* low-density amorphous structure of InGaZnO4 at 5.53 grams per cubic centimetre, In atom (neighbours O at 2.06, 2.11, 2.17 and 2.18 Å; nearest metal Ga at 3.01 Å; 1.95 Å from the defect) at an O vacancy (charge +1; the missing O was bonded to 3 In; nearest metals In at 1.9 Å, In at 2.0 Å, In at 2.6 Å, Ga at 2.9 Å and In at 3.1 Å): r²SCAN (remark: a learned potential made the glass; this form is never the stable one in HSE06) l = 0 component of the spin population in the atom's PAW augmentation sphere 0.047 electrons, p-electron spin moment of the atom within its PAW sphere 0.046 electrons, on-site d spin population (PAW sphere) 0.013 electrons